N12 predicts that the (0 0 1) facet of Mg2PdSn2 (space group I4_1/amd) (slab thickness = 4.9 Å) (remark: doubtful) has a work function of 3.66 eV.